transition-state theory on HSE06-D3(BJ)//r2SCAN+rVV10 gives tricarbonyl(trimethylenemethane)ruthenium adsorbed on a full inhibitor layer of (dimethylamino)trimethylsilane (bound by SiMe3(NMe2) + H* → SiC3H9* + C2H7N; 2.8 per nm²) on amorphous SiO2 with 4.1×10¹⁴ OH/cm² (1.45 nm² cell, gas at 10 Pa) (remark: not checked against measurements; one patch of a glass that a learned potential made; the slab has a lower form; with estimated vibrations) a log10 of the equilibrium fractional coverage by the intact molecule at 250 °C, ignoring reactions of -9.0.